{"formula": "Zr4C2SbS", "sg": "P-6m2", "case": "(11-20) surface, 8.5 Å film", "xc": "SG4", "remark": "doubtful: it includes the strain energy of another functional's geometry", "surface energy γ [J/m2]": 2.21}
{"formula": "Rb3OI", "sg": "P63/mmc", "case": "neutral I vacancy, 30-atom cell", "xc": "DFT (PBEsol)", "remark": "doubtful: the moment doesn't fit the electron count, so bands are partly filled on this k-mesh", "total spin magnetic moment of the cell [μB]": 0.750, "largest local magnetic moment (spin contribution) [μB]": 0.004}
{"formula": "orthorhombic InMo3Cr2V6", "sg": "No. 71", "xc": "HSE12s", "DOS near EF (about ±0.4 eV) [states/eV per atom]": 0.584}
{"formula": "orthorhombic perovskite ZrSrO3", "sg": "No. 62", "xc": "MS0", "onset energy of strong light absorption (abs. coeff. 10/μm) [eV]": 4.801, "reflectance at 589 nm [%]": 12.61, "index of refraction at 589 nm": 2.101, "Im(ñ) at 589 nm": 0.000, "index of refraction at 193 nm": 2.425, "Im(ñ) at 193 nm": 1.054}
{"formula": "In4GaAlN6", "sg": "P3", "case": "neutral O interstitial, 36-atom cell, from the pure elements", "xc": "MACE-MPA-0 (machine-learned potential)", "E_form [eV]": 0.10}
{"formula": "orthorhombic Zn6AuCu2Ta3", "sg": "No. 65", "xc": "HSE06 hybrid DFT", "theoretical E_gap [eV]": 0.00}
{"formula": "In5PAs4", "sg": "Imm2", "xc": "GW (G0W0@r2SCAN)", "theoretical E_gap [eV]": 0.53}
{"formula": "NpTe", "sg": "Pm-3m", "case": "(110) surface, 15.7 Å film", "xc": "DFT (PBEsol)", "surface energy γ [J/m2]": 0.77}
{"formula": "trigonal TlYGeBr6", "sg": "No. 149", "case": "neutral native thallium interstitial, 27-atom cell, from the pure elements", "xc": "MACE-MPA-0 (machine-learned potential)", "E_form [eV]": 0.19}
{"formula": "triclinic SrSiO3", "sg": "No. 2", "xc": "DFT-LDA", "remark": "doubtful: it includes the strain energy of another functional's geometry", "heat of formation [eV atom⁻¹]": -3.47, "measured": "SrSiO3 (C2/c): formation enthalpy = -390.09 kcal/mol (298 K)"}
{"formula": "monoclinic Ba2GeNAs (010)", "sg": "No. 11", "case": "10.4 Å film", "xc": "DFT-LDA", "EA [eV]": 2.55}
{"formula": "orthorhombic SnCrAgSe4", "sg": "No. 74", "xc": "GAM", "magnetic moment [μB/atom]": 0.43}
{"formula": "Y2PtCu4Ga3", "sg": "P-4m2", "case": "La substituting for Y, 1 in 8", "xc": "r2SCAN+SOC", "DOS near EF (about ±0.4 eV) [states/eV per atom]": 0.498}
{"formula": "ZrScSe", "case": "slab cut parallel to the (101) plane, about 10 Å thick (on the ordered crystal's own axes)", "xc": "vdW-DF2", "work function [eV]": 2.99}
{"formula": "trigonal BaSi2", "case": "neutral hydrogen interstitial, 27-atom cell", "xc": "HSE06 hybrid DFT", "remark": "doubtful", "DOS near EF (about ±0.4 eV) [states/eV per atom]": 0.195}
{"formula": "rhombohedral Hf2CSe", "sg": "No. 160", "case": "molybdenum incorporated on the hafnium sublattice (site 1 of 2), 1 in 14", "xc": "r2SCAN meta-GGA", "cell length a [Å]": 3.417, "cell parameter along the c axis [Å]": 18.77, "average distance from the dopant site to its 3 nearest neighbors [Å]": 2.194, "atomic volume change ΔΩ/Ω0 [%]": 0.011}
{"formula": "Nb2CSe2", "case": "two-dimensional structure", "xc": "DFT-LDA", "DOS near EF (about ±0.4 eV) [states/eV per atom]": 0.247}
{"formula": "fergusonite LuNbO4", "sg": "C2/c", "xc": "DD-RSH-CAM", "theoretical largest Eg near the Fermi energy [eV]": 6.330, "theoretical energy gap between occupied and unoccupied states [eV]": 6.330}
{"formula": "MgScCu2", "sg": "Fm-3m", "case": "(110) surface, 8.9 Å film", "xc": "r2SCAN+D3(BJ)", "surface energy γ [J/m2]": 1.64}
{"formula": "Co2Ni3Pd3", "sg": "P2/m", "xc": "MACE-MPA-0 (machine-learned potential)", "Hill shear modulus [GPa]": 79.06, "VRH Young's modulus [GPa]": 207.0, "maximum phonon frequency at Γ (simulation cell) [cm⁻¹]": 254.3, "mixing enthalpy with respect to R-3m CoNi3 and R-3m CoPd3 [meV per atom]": 33.40, "polycrystalline Poisson's ratio ν (Hill average)": 0.309, "polycrystalline longitudinal sound velocity [km/s]": 5.358}
{"formula": "trigonal SnHfS2Te2", "sg": "No. 156", "case": "chlorine incorporated on the tellurium sublattice (site 4 of 4), 1 in 12", "xc": "HISS", "DOS near EF (about ±0.4 eV) [states/eV per atom]": 0.226}
{"formula": "monoclinic Al8Mo2W", "sg": "No. 12", "case": "mercury incorporated on the aluminum sublattice (next to 8 Al, 3 Mo and 1 W), 1 in 24", "xc": "r2SCAN+SOC", "DOS near EF (about ±0.4 eV) [states/eV per atom]": 0.259}
{"formula": "orthorhombic AuV5", "sg": "No. 65", "case": "neutral vanadium on the gold site, 24-atom cell, Au-rich", "xc": "r2SCAN+D3(BJ)-ATM", "E_form [eV]": -0.03}
{"formula": "ThSi2-type YSi2", "case": "gallium incorporated on the silicon sublattice, 1 in 36", "xc": "DFT (PBEsol)", "energy of substitution [eV]": -0.24}